According to r²SCAN, tetragonal AlCdMgCa3 (I4/mmm) has a density of states within about 0.4 eV of the Fermi level of 0.589 states/eV per atom, a highest zone-centre vibration of the computed cell of 220.8 cm⁻¹ and an energy of mixing from Ca3Mg2Al and Ca3Cd2Al in the P4/mmm structure of 4.117 meV/atom.

At the GGA-PBEsol level, orthorhombic CdPb3Te2S2 (Pmmm) shows a calculated band gap of 0.00 eV.

At the r2SCAN+D3(BJ) level, rhombohedral SnSe2 (R3m) shows a density of states within about 0.2 eV of the Fermi level of 0.249 states/eV per atom and a mean Fermi velocity of 4.343 10⁵ m/s.

According to GGA-PBEsol, monoclinic ordered Ta0.25Nb0.75PO (Cm) has a lowest optical phonon at the zone centre (negative if imaginary) of -122.2 cm⁻¹.